With HSE06 with spin–orbit coupling, we obtain for GaN/Al0.375Ga0.625N on GaN(0001) an electron barrier from the first layer into the second of 0.416 eV, a calculated first layer's gap of 3.22 eV and a calculated second layer's gap of 3.88 eV.